With r2SCAN, we obtain for the copper gallium chromium selenide CuGaCr4Se8 (F-43m, cubic) a net magnetization of 0.86 μB per atom.

With r2SCAN, we obtain for sodium superoxide (NaO2) (Pnnm, orthorhombic) a net magnetization of 0.00 μB per atom.

With r2SCAN, we obtain for Sr6CoC2N7 (P2_12_12, orthorhombic) a net magnetization of 0.00 μB per atom.

With r2SCAN, we obtain for gamma-manganese(II) sulfide a net magnetization of 0.00 μB per atom.

Calculations on the calcium platinum iridium oxide CaPtIrO6 (P-31c, trigonal) with r2SCAN yield a net magnetization of 0.00 μB per atom.

Calculations on the yttrium ruthenium oxide Y3RuO7 (Amm2, orthorhombic) with r2SCAN yield a net magnetization of 0.00 μB per atom.

With r2SCAN, we obtain for Si64Se (P-43m) a net magnetization of 0.00 μB per atom.

Calculations on the lithium strontium manganese nitride Li3SrMnN3 (R-3, rhombohedral) with r2SCAN yield a net magnetization of 0.00 μB per atom.